Calculated properties

trigonal ScMo2B3O9 (P-3c1, #165); r2SCAN+U; atomic volume 10.1 A^3/atom
Y3FeO6 (Cmc21); r2SCAN+U; atomic volume 13.3 A^3/atom